Simulation summary

formula & space group & theory & volume per atom [Å^3/atom] \\
\hline
Na4Cu4Se3S & P4mm & r²SCAN & 18 \\